DFT results

Compound  Space group  Functional  Bulk modulus [GPa]
MnAlO2  R-3m  DFT-r2SCAN  181